{"compound": "rhombohedral CsRbSrSe2O8", "space_group": "R3m, #160", "method": "DFT (PBEsol)", "remark": "doubtful: the cell and its end members may not have kept one structure", "mixing energy relative to Rb2SrSe2O8 and Cs2SrSe2O8 in the R-3m structure [meV atom⁻¹]": 3.299}